Computed values

formula	system	theory	remark	passivation reaction energy (negative if exothermic) exchanging atoms with graphite and H2 molecules (Fermi level at mid-gap of Si0.75Ge0.25) [eV]	passivation reaction energy (negative if exothermic) from CH4, releasing 1/2 H2, Fermi level at mid-gap of Si0.75Ge0.25 [eV]
Si dangling bond (backed by two O and one Si) with added CH3 near the interface of SiO2 on Si0.75Ge0.25(110) strained to Si	1.4 Å into the a-SiO2 from interface 1	HSE06 hybrid DFT	one site in one model; the site was built around H, so may be tight; a lower structure may be missing; not checked against measurements	-2.06	-0.69